Compound  Functional  ε∞  Lowest optical phonon frequency at Γ [1/cm]  Highest phonon frequency at Γ with the non-analytical term correction [1/cm]
elpasolite Rb2NaErF6  DFT-r2SCAN  2.06  -29  514